Simulation summary

| formula | symmetry | system | theory | work function φ [eV] |
|---|---|---|---|---|
| WMoCr | P4/nmm | (100) surface, 4.6 Å film | mBEEF | 3.9 |